First-principles data

## a 4-atom Ru cluster on monolayer MoSe2, lowest form found, unreacted with the surface
r2SCAN+rVV10 results
remark: this method missed its lab check; rests on an intact structure that is metastable against reacting with the surface
binding energy relative to separate adsorbed clusters of 2 and 2 atoms (positive if bound): 3.55 eV

## supported Ta_4 cluster on a single layer of MoS2, lowest-lying isomer found, unreacted with the support
rev-vdW-DF2 results
remark: the same calculation in r2SCAN+rVV10 missed its lab check; a much lower form may have been missed; rests on an intact structure that is metastable against reacting with the surface
binding energy relative to separate adsorbed clusters of 2 and 2 atoms (positive if bound): 6.11 eV

## supported Ir_4 cluster on a single layer of WSe2, lowest-lying isomer found, unreacted with the support
r2SCAN+rVV10 results
remark: this method missed its lab check; rests on an intact structure that is metastable against reacting with the surface
binding energy relative to separate adsorbed clusters of 2 and 2 atoms (positive if bound): 3.56 eV

## 4-atom Ni cluster on α-cristobalite SiO2(101) at 4.9 F nm⁻², lowest-lying isomer found, unreacted with the support
DFT-PBEsol results
remark: the same calculation in r2SCAN+rVV10 missed its lab check; rests on an intact structure that is metastable against reacting with the surface
binding energy relative to separate adsorbed clusters of 2 and 2 atoms (positive if bound): 3.82 eV